| Crystal | Symmetry | Functional | λ_dip (reflectance) [nm] | dip reflectance [%] |
|---|---|---|---|---|
| Mg8 Pd2 Zn1 | C2/m, No. 12 | r2SCAN meta-GGA | 740 | 76 |
| Mg2HfPd2 | Cmmm | r2SCAN meta-GGA | 430 | 40 |
| Ni2VAl | Fm-3m | r2SCAN meta-GGA | 700 | 40 |
| Mg1 Ru4 Sc3 | R-3m, No. 166 | r2SCAN meta-GGA | 540 | 29 |
| Bi2 Ni1 | Pnma, No. 62 | r²SCAN+rVV10 | 440 | 58 |
| Ga2 La1 Mg1 Pt2 | P-3m1, No. 164 | r2SCAN meta-GGA | 460 | 38 |
| Sb1 Sn5 Te4 | I4/mmm, No. 139 | r²SCAN+rVV10 | 510 | 71 |
| Sc7Al | Fm-3m | r2SCAN meta-GGA | 460 | 41 |
| B2 Ir3 Lu1 | P6/mmm, No. 191 | r2SCAN meta-GGA | 690 | 51 |
| Rh2 Sr2 Zn1 | Immm, No. 71 | r2SCAN meta-GGA | 480 | 42 |
| C5 O3 Ti8 | R-3m, No. 166 | r2SCAN meta-GGA | 470 | 30 |
| Al2 Hf3 Pd3 | P6_3/mcm, No. 193 | r2SCAN meta-GGA | 630 | 51 |
| Zr3Rh2 | P4/mmm | r2SCAN meta-GGA | 460 | 41 |
| Al4 Rh1 Zn1 | I4_1/amd, No. 141 | r2SCAN meta-GGA | 500 | 40 |
| VMn2Ru | F-43m | r2SCAN meta-GGA | 700 | 51 |
| Cr1 Mn1 Ru1 Sb1 | F-43m, No. 216 | r2SCAN meta-GGA | 420 | 43 |
| Al1 Bi2 Ga1 | R3m, No. 160 | r²SCAN+rVV10 | 470 | 38 |
| Au1 Cu1 Zr2 | P4mm, No. 99 | r2SCAN meta-GGA | 700 | 50 |
| Cu1 Pd1 Zr2 | P4/mmm, No. 123 | r2SCAN meta-GGA | 400 | 30 |
| HfSb | P63/mmc | r2SCAN meta-GGA | 570 | 40 |
| Au2 In9 Y3 | Immm, No. 71 | r2SCAN meta-GGA | 520 | 60 |
| Cr1 Ni1 Ti2 | Fm-3m, No. 225 | r2SCAN meta-GGA | 580 | 53 |
| O6 Sr2 Ta1 Zr1 | C2/m, No. 12 | r2SCAN meta-GGA | 660 | 1 |
| Ba1 S2 Y1 | R3m, No. 160 | r²SCAN+rVV10 | 550 | 5 |
| H6 Ni2 Yb1 | P6/mmm, No. 191 | r2SCAN meta-GGA | 560 | 19 |
| Ga5 Mg1 Ru1 | P4/mmm, No. 123 | r2SCAN meta-GGA | 430 | 48 |
| Ge1 Hf1 Ir1 | P-62m, No. 189 | r2SCAN meta-GGA | 560 | 44 |
| Fe15 Ni1 | Pm-3m, No. 221 | r2SCAN meta-GGA | 390 | 48 |
| Al5 Rh1 V1 | P4/mmm, No. 123 | r2SCAN meta-GGA | 430 | 44 |
| In1 Ir1 Sr2 | Amm2, No. 38 | r2SCAN meta-GGA | 410 | 44 |
| Ca1 Ga7 Ni5 | Imm2, No. 44 | r2SCAN meta-GGA | 440 | 47 |
| Ca2 Cu3 Pt1 Sn4 | P-4m2, No. 115 | r2SCAN meta-GGA | 520 | 42 |